[r²SCAN+rVV10] La2 Pd2 S5 in P4_2/m, tetragonal: mean atomic volume = 22.1 Å^3/atom